First-principles data

We ran RS-DDH on tetragonal MgZnSe2 (space group P-4m2, No. 115) (2 + 2 superlattice) and found that its calculated bandgap energy is 3.10 eV.